Computed values

Q: What does r2SCAN meta-GGA give for trigonal ordered Ba0.5Sr0.5AgAs [P-3m1]?
A: The c33 is 70.69 GPa, the c44 is 29.69 GPa, the VRH Poisson's ratio is 0.235, the longitudinal sound velocity vl (polycrystalline) is 3.985 km s⁻¹, the polycrystalline shear wave velocity is 2.344 km s⁻¹ and the Debye temperature from elastic constants is 260.0 K.

Q: What does r²SCAN+D3(BJ) give for monoclinic Al1 B2 Ga1 In1 N5 [Cm] (-2.4% biaxial strain in the (001) plane)?
A: The direction-averaged optical dielectric constant is 5.460 and the isotropically averaged refractive index n(λ → ∞) is 2.337.

Q: What does rVV10 give for rhombohedral Hf1 Se6 Sn2 [R-3] (at 2 GPa)?
A: The DOS within ~0.2 eV of EF is 0.314 states/eV per atom.

Task: estimate the GW (G₀W₀@r²SCAN) result for rhombohedral magnesium metasilicate (MgSiO3) [R32] (at 6 GPa).
Answer: theoretical Eg 8.69 eV
Experiment gives MgSiO3 (enstatite, Pbca) at ambient pressure a band gap of 8.8 eV (300 K, normal-incidence specular reflectance).

Q: What does PBEsol0 give for Al3PAs2 [I-4m2] (+0.8% biaxial strain in the (110) plane)?
A: The theoretical Eg is 2.68 eV.

Q: What does r²SCAN+rVV10 give for trigonal ordered TiSSe0.5Te0.5 [P3m1]?
A: The frequency of the lowest Γ-point optical mode (negative values denote imaginary frequencies) is 31.74 cm⁻¹.

Q: What does r2SCAN meta-GGA give for monoclinic Bi2 O7 Te2 [C2/m] (+2% uniaxial strain along [100]) (remark: without LO-TO splitting)?
A: The maximum zone-center phonon frequency (no LO-TO splitting) is 713 cm⁻¹.

Q: What does HSE12 give for monoclinic Mg2 Nb1 O3 [C2/m]?
A: The atomic volume is 9.6 Å3/atom.

Q: What does r2SCAN meta-GGA give for orthorhombic tantalum pentoxide (Ta2O5) [Cmmm] (started as Cmmm) (remark: without LO-TO splitting)?
A: The maximum zone-center phonon frequency (no LO-TO splitting) is 859 cm⁻¹.

Q: What does MACE-MPA-0 (machine-learned potential) give for rhombohedral Na1 P1 Te2 Zr2 [R-3m]?
A: The E_form is -1.15 eV atom⁻¹.

Task: estimate the HISS result for KAsF4 [C2] (-0.75% biaxial strain in the (001) plane).
Answer: theoretical Eg 7.04 eV

Q: What does DFT (PBEsol) give for monoclinic As1 In6 N2 P1 Sb2 [Cm]?
A: The E_form is 0.16 eV atom⁻¹.